According to PBEsol, the (110) surface of Mg2NbIr [F-43m] (13.5 Å film) has a computed band gap of 0.00 eV.
According to r²SCAN+rVV10, a neutral vacant W site (Va(W)) (next to 3 S and 3 Se) in ordered W₀.₄Mo₀.₆S₁.₂Se₀.₈ [Cm] (30-atom cell, from the pure elements) (remark: doubtful: it includes the strain energy of another functional's geometry) has a formation energy of 5.95 eV.
At the AM05 level, substitutional P on the O site (P(O)) in Sn₂OF₅ [C2/m] (1 in 4) shows a net spin moment of the cell of 1 μB and a largest spin moment on one atom of 0.722 μB.
At the HISS level, Cd₃SnS₄ [P4/mmm] shows a density of states within about 0.4 eV of the Fermi level of 0.046 states/eV per atom.
According to vdW-DF2, Sr₄HgPb₂ (101̄1) [R3̄m] (9.6 Å film) has a work function of 3.28 eV.
According to r2SCAN, a neutral vacant Ru site (Va(Ru)) (site 4 of 4) in TaRu₂RhAl₂ [P4mm] (48-atom cell) has a mean outward shift of the defect site's first shell of neighbours of 0.015 Å and a largest shift of a host atom of 0.056 Å.
At the rVV10 level, substitutional Al on the Sn site (Al(Sn)) in SnSb₂Te₄ [R3̄m] (1 in 4) shows a substitution energy of 0.43 eV.
According to MACE-MPA-0 (machine-learned potential), ordered Hf₂CSi₀.₅Ge₀.₅ [P6̄m2] has a volume of 15.8 Å³/atom.